the gas-phase reaction Mo(cyclo[CH2CHCHCHCHCHCH])(CO)2 + Si(OH)(CH3)(OSiH3)2 → MoH(cyclo[CH2CHCHCHCHCHCH])(OSi(CH3)(OSiH3)2)(CO)2, second reactant: a molecular model of a silanol beside a methyl; surface modeled: a low-k organosilicate by transition-state theory with Eckart tunneling on PW6B95-D3(BJ)//ωB97X-D3(BJ) (remark: not checked against measurements) → log10 of the rate constant in cm³ molecule⁻¹ s⁻¹ (100 °C, high-pressure limit) -17.0, log10 of the rate constant in cm³ molecule⁻¹ s⁻¹ (200 °C, high-pressure limit) -17.0, log10 of the rate constant in cm³ molecule⁻¹ s⁻¹ (300 °C, high-pressure limit) -17.0, log10 of the rate constant in cm³ molecule⁻¹ s⁻¹ (400 °C, high-pressure limit) -16.9
vacuum-separated ZrO2 (001) slab containing 6 cation planes and constructed from the non-centrosymmetric orthorhombic structure (space group Pca2_1), c-axis polarization, 1×2 cell (53 Å²) containing 1 O vacancy and 2 Sm in place of Zr, the dopants in the outermost cation plane on the P− side, with 2 OH⁻ adsorbed on P+ and 2 H⁺ on P− by LDA on r2SCAN+rVV10 geometries (remark: the same calculation in r2SCAN+rVV10 missed its lab check; the doped film is only metastable with the dopants in the middle; includes a rearrangement of a face with the dopants in the middle) → segregation energy from the film's middle (negative if favorable) -0.501 eV per Sm
TiAl (space group P4/mmm), free-standing 1.85 nm thick (111) film, indices of the four-atom cell, 8 atomic layers by RPBE on rescaled r2SCAN geometries (remark: a lower magnetic state may have been missed; functionals differ widely on its moments) → largest atomic magnetic moment 0.92 μB, lowest atomic magnetic moment (negative if opposed to the largest) -0.08 μB, net sum of the atomic magnetic moments (per 16-atom cell) 2.06 μB
trigonal Ta2N (ditantalum nitride) (space group #162), calcium diffusion via vacancies, replacing tantalum, with a tantalum-site vacancy as its partner by RPBE on r2SCAN geometries (remark: the same calculation in r2SCAN missed its lab check) → activation energy of diffusion at a fixed vacancy concentration 3.46 eV
(111)-oriented TiN with one NH on every N site of the next growth layer, O atom (bonded to C, and to Ti of the surface; accepting an H bond from O) of intact adsorbed hexafluoroacetylacetone (enol), at a coverage of 1.08/nm² by RPBE ΔSCF on r2SCAN+rVV10 geometries (remark: not checked against measurements; an idealized termination; a bond of the surface opens) → core-level O 1s binding-energy shift (relative to O bonded to C in gaseous Hhfac, after adding the adsorbate-free surface's work function) -4.80 eV
a 6-layer stack of BN in Ab Bc Ab Ca Bc Ca stacking, sites lettered from the bottom, anions in capitals by rev-vdW-DF2 with spin-orbit coupling (remark: not checked against measurements) → share of the valence band maximum on layer 6 from the bottom 5 %, conduction band minimum relative to the vacuum above (at M) -1.925 eV, share of the conduction band minimum on layer 1 from the bottom 7 %, share of the conduction band minimum on layer 2 from the bottom 47 %, share of the conduction band minimum on layer 3 from the bottom 29 %, share of the conduction band minimum on layer 4 from the bottom 13 %
hydroxyl-terminated α-Al2O3(0001) (15.3 μ-OH/nm²), band of the symmetric C-H stretch of CH3 bonded to Al (5 modes per cell) at the reacting site after the step O-SiMe3* + Al2Me6 → O-Al2Me5* + SiMe4 (earlier: SiMe3(NMe2) binds at O-H and loses NMe2 as HNMe2), lateral cell size 1.4 nm² by r2SCAN+rVV10 (remark: not checked against measurements; the product may have lower forms) → infrared intensity (per cell, field normal to the surface) 19 km/mol
indium gallium oxide (amorphous, 3 In per 1 Ga), O atom (neighbours In at 2.17 Å (which has 5 O), In at 2.19 Å (5 O), In at 2.26 Å (4 O), In at 2.32 Å (5 O); 2.41 Å from the defect) at an O vacancy (charge 0; the missing O was bonded to 3 In; nearest metals In at 1.6 Å, In at 1.8 Å, In at 2.3 Å, Ga at 3.6 Å and In at 3.8 Å) by HSE06 ΔSCF on r2SCAN geometries (remark: not checked against measurements; a learned potential made the glass) → core-level O 1s binding-energy shift (relative to its element's mean in the defect-free film) 0.19 eV
slab of Pca2_1 Hf0.5Zr0.5O2(001) in contact on both sides with the Si face of short-circuited CoSi2(001) electrodes, 8 cation planes thick, ordered alloy, fluorite-type CoSi2 strained to fit the film, abrupt single-domain model, polarization counted from cubic fluorite, with 1/2 F added for each outermost cation at its top interface by TASK on r2SCAN+rVV10 geometries (remark: not checked against measurements; the electrode is strained by up to 5.1%; an electrode reconstructed; such voltages were far off in lab checks, mostly with the wrong sign) → built-in voltage (top electron barrier minus bottom, at zero displacement field) 0.00 V
gas-phase reaction Ta(CH3O)2I3 + CH3OH → Ta(CH3O)3I2 + HI by PW6B95-D3(BJ)//ωB97X-D3(BJ) (remark: the same calculation in ωB97M-V missed its lab check on activation energies) → activation enthalpy at 298 K (from separated reactants, singlet path) 3.1 kJ/mol
TiSi2O6 (amorphous), reaction Ti-O + NH3 → Ti-NH2 + H-O of one molecule with one Ti-O bond, minimum over the sampled bonds of this type by r2SCAN+rVV10 (remark: barely checked against measurements; a learned potential made the glass; probably about 0.2 eV too low, to judge by coupled cluster on molecules; the search is unsure in glasses with a metal; a higher saddle may lie on the way) → transition-state energy (relative to the free gas and the empty glass) 0.04 eV
bare monoclinic HfO2(001), surface Hf atom (bonded to 4 O and 2 H, and to Si of the adsorbate; 0.8 Å below the adsorbate-free surface's top heavy atom) beside intact adsorbed SiH4, coverage 0.95 per nm² by r2SCAN ΔSCF on r2SCAN+rVV10 geometries (remark: its lab check passed, but had no case like this; the surface is metastable, as it has a lower form; at best metastable, as a reacted form is lower; a bond of the surface opens; less sure for a transition metal in a compound) → core-level Hf 4f7/2 binding-energy shift (relative to the substrate's own line) -0.09 eV, initial-state part of the Hf 4f7/2 shift (relative to the substrate's own line) -0.19 eV, final-state (screening) part of the Hf 4f7/2 shift (relative to the substrate's own line) 0.10 eV
6-atom manganese cluster supported on β-Si3N4(10-10) bearing 4.5 NH2 and 4.5 NH per square nanometre, best structure from the search, no reaction with the substrate by rev-vdW-DF2 (remark: the same calculation in r2SCAN+rVV10 missed its lab check; its magnetic state differs between methods) → binding energy per atom against isolated adatoms (positive if bound) 1.37 eV, energy to detach one atom as an isolated adatom 2.67 eV, binding energy per atom against free atoms (positive if bound) 1.98 eV, energy to split into adsorbed clusters of 3 and 3 atoms 3.88 eV
interstitial Ni in amorphous La2O3, εF = Eg/2, referenced to the VBM by DFT (r2SCAN) (remark: not checked against measurements; a learned potential made the glass) → most stable charge state 1 e
amorphous InGaZnO4 (cooled at 270 K/ps), In atom (bonded to 5 O; 3.75 Å from the defect) at an O vacancy with one H 4.6 Å away (charge +1; as H on metal; the missing O was bonded to 1 In and 3 Zn; the metals nearest to the vacant site are Zn at 1.9 Å, Zn at 2.3 Å, In at 2.6 Å, Zn at 2.9 Å and Ga at 3.2 Å) by HSE06 on r2SCAN geometries (remark: such values missed their lab check, which had only other elements; a learned potential made the glass; includes a lasting rearrangement of the glass) → quadrupole coupling C_Q of ¹¹⁵In -204 MHz
cubic Ag (silver) (space group #225), Si_Ag at the (111) CTB by r2SCAN (VASP) (remark: this method missed its lab check) → change in the fault energy per 1% of sites (estimated for a dilute random solution) -1.0 mJ/m²
rhombohedral lanthanum aluminate, Ag_i migration, path: the lowest for long-range travel, charge +1 by hybrid DFT (HSE06) (remark: not checked against measurements) → migration barrier 1.34 eV
HfO2-covered, indium-terminated InAs(001), O atom (bonded to 1 Si at 1.68 Å and 2 Hf at 2.15 to 2.40 Å; bonded to the added Si; 1.3 Å into the amorphous HfO2 from the interface) at an In dangling bond (backed by two As and one O) with Si in place of the In (charge +1; spin moment 1 μB; 0.1 Å into the InAs from the interface) in a stack by PBEsol ΔSCF on HSE06 geometries (remark: atoms' shifts narrowly missed their lab check; one small model of the interface) → initial-state part of the O 1s shift (relative to the same atom without the defect) 1.18 eV, final-state (screening) part of the O 1s shift (relative to the same atom without the defect) 0.10 eV
indium zinc oxide (amorphous, 2 In per 1 Zn), O atom (neighbours Zn at 1.91 Å (which has 4 O), Zn at 1.94 Å (4 O), In at 2.13 Å (6 O)), quench 3, defect-free, rearranged to lower energy, 1 eV broadening, energies calibrated to expt. ZnO peak by r2SCAN with half a core hole (remark: such values missed their lab check; a learned potential made the glass) → onset of the O K-edge absorption (where the cross-section reaches 0.25 Mb) 531.57 eV, centroid of the O K-edge absorption (over 528 to 548 eV) 538.46 eV, peak energy of the O K-edge absorption (1st of 2 peaks) 536.9 eV, peak energy of the O K-edge absorption (2nd of 2 peaks) 538.9 eV
O migration at Pd(111) (toward the bulk), weakest-bound atom of a 5.0 atoms/nm² O adlayer (3 per supercell), from its preferred adsorption site to its preferred subsurface site in the top 2.15 Å, others still adsorbed by BEEF-vdW + harmonic transition-state theory on rescaled rev-vdW-DF2 geometries and vibrations (remark: not checked against measurements) → log10 of the rate constant in s⁻¹ (200 °C) 2.7, log10 of the rate constant in s⁻¹ (300 °C) 4.4, log10 of the rate constant in s⁻¹ (400 °C) 5.7
SiO2-on-silicon system with (001) substrate orientation, O atom (bonded to 1 P at 1.64 Å and 1 Si at 1.64 Å with an angle of 152°; bonded to the added P; 0.7 Å into the Si from the interface) at a Si dangling bond (backed by two Si and one O) with P in place of the Si (charge 0; 1.1 Å into the Si from the interface) in a stack by PBEsol ΔSCF on HSE06 geometries (remark: atoms' shifts narrowly missed their lab check; one small model of the interface; includes this model's interface dipole) → core-level O 1s binding-energy shift (relative to the mean line inside the amorphous SiO2 without the defect) -1.23 eV, initial-state part of the O 1s shift (relative to the mean line inside the amorphous SiO2 without the defect) 0.35 eV, final-state (screening) part of the O 1s shift (relative to the mean line inside the amorphous SiO2 without the defect) -1.58 eV
additional O atom in a-W36Si14N50, mean over configurations, site fraction ½ on the most stable site, ideal triplet O2 gas reservoir by PBEsol on rescaled r2SCAN geometries (remark: not checked against measurements; a learned potential made the glass) → log10 of the gas pressure in bar (25 °C) -125.3, log10 of the gas pressure in bar (100 °C) -98.2, log10 of the gas pressure in bar (400 °C) -50.2
In-Ga-Zn oxide (amorphous, 5:1:6 metal atomic ratio), O atom (of a hydroxyl; neighbours Zn at 2.05 Å (which has 4 O), In at 2.18 Å (6 O), In at 2.22 Å (5 O); H at 1.020 Å; 1.02 Å from the defect) at interstitial H (charge +1; as a hydroxyl; nearest metals Zn at 2.2 Å, In at 2.5 Å, Zn at 2.5 Å, In at 2.5 Å and In at 2.6 Å), broadening width 1 eV, energies corrected to reproduce the experimental peak in ZnO by r2SCAN with a full core hole (remark: not checked against measurements; a learned potential made the glass) → peak cross-section of the O K-edge absorption (1st of 2 peaks) 0.58 Mb, peak cross-section of the O K-edge absorption (2nd of 2 peaks) 1.58 Mb
GeO2 (amorphous), one Ar atom, lowest-energy site in one cell, centered 2.87 Å from the nearest atom of the pristine glass, shortest contact Ar–O 2.99 Å by r2SCAN+rVV10 (remark: not checked against measurements; a learned potential made the glass) → solution energy (from the free gas, negative if bound) -0.22 eV, zero-point correction to the solution energy 0.01 eV
GaAs(110), with one OH on each top Ga and one H on each top As, gain peak (mostly the O-H stretch of hydrogen-bonded OH bonded to Ga) in the infrared difference spectrum (after less before, reacting groups only, field normal to the surface, 20 cm-1 line width) of the step O-H* + MoO2Cl2 → O-MoO2Cl* + HCl, 1.4 nm² cell by r2SCAN+rVV10 (remark: not checked against measurements; the product may have lower forms) → infrared intensity gained (per cell, as that of one line of the same height) 59 km/mol
O(2×2)/Ru(0001) surface with hcp-site O at 1/4 ML coverage, Br atom (in Br3Ti; bonded to Ti) of reacted TiBr4 (split into Br3Ti (on O and Ru) and Br (on Ru)), at a coverage of 0.99/nm² by PBEsol ΔSCF on r2SCAN+rVV10 geometries (remark: not checked against measurements; other products may be lower) → core-level Br 3d5/2 binding-energy shift (relative to Br bonded to Ti in gaseous TiBr4, after adding the adsorbate-free surface's work function) -2.44 eV
W(CH3)Br4(ads) → WBr4(ads) + CH3(ads) on W(110) by r2SCAN+rVV10//rev-vdW-DF2 (remark: the same calculation in rev-vdW-DF2 missed its lab check; the saddle has no imaginary mode on a rigid slab; further bonds break past the saddle) → activation barrier from the adsorbed reactant 0.00 eV
extra hydrogen atom in an interstitial position near the boundary between Al2O3 (amorphous) and WSe2 (monolayer), depth 0.4 Å in 1L-WSe2 (from interface 2), 1 O neighbours at q = +1, 1 Al neighbours at q = -1 by r2SCAN+rVV10 (remark: one site in one model; a metastable level in HSE06; its depth differs with its charge; the same calculation in HSE06 missed its lab check) → transition level above valence band of monolayer WSe2 (0/-1) 0.26 eV
In-Ga-Zn oxide (amorphous, 3:1:1 metal atomic ratio), O atom (neighbours Ga at 1.85 Å (which has 4 O), In at 2.07 Å (6 O), In at 2.14 Å (6 O)), pristine structure from quench run 5, 1 eV line broadening, absolute energy scale set by the measured peak of ZnO by r2SCAN with half a core hole (remark: not checked against measurements; a learned potential made the glass) → peak cross-section of the O K-edge absorption (1st of 2 peaks) 1.32 Mb, peak cross-section of the O K-edge absorption (2nd of 2 peaks) 1.12 Mb
the gas-phase ligand exchange TiH2I2 + SiH4 → TiH3I + SiH3I by collision-limit rate theory on r2SCAN-D4//ωB97X-D3(BJ) (remark: not checked against measurements; no saddle was found, and the real rate may be far lower; the pair may lose H2 instead) → log10 of an upper bound on the rate constant in cm³ molecule⁻¹ s⁻¹ (100 °C, high-pressure limit) -27.2, log10 of an upper bound on the rate constant in cm³ molecule⁻¹ s⁻¹ (200 °C, high-pressure limit) -23.2, log10 of an upper bound on the rate constant in cm³ molecule⁻¹ s⁻¹ (300 °C, high-pressure limit) -20.6, log10 of an upper bound on the rate constant in cm³ molecule⁻¹ s⁻¹ (400 °C, high-pressure limit) -18.8
wurtzite aluminum nitride (space group #186), zinc-vacancy pair (Zn_Al–V_N), charge +1, spin 1/2, about Cs symmetry, nucleus: Al with 3 N at 1.84 to 1.85 Å, with the most spin, mean of 2 alike by hybrid DFT (HSE06) → quadrupole coupling eQVzz/h of ²⁷Al 22.5 MHz, field-gradient asymmetry η 0.10, net spin on the atom (in its Voronoi cell) 0.220 electrons, net s spin on the atom (in its PAW sphere) 0.009 electrons, net p spin on the atom (in its PAW sphere) 0.032 electrons, net d spin on the atom (in its PAW sphere) 0.007 electrons
Si3H8 adsorbed on Si-terminated IrSi(011) (axes b < a < c) carrying 7.6 preadsorbed Cl per nm², simulation cell of 1.57 nm² in the surface plane by rev-vdW-DF2 (remark: this method missed its lab check on clean surfaces) → adsorption energy (negative if bound) -0.37 eV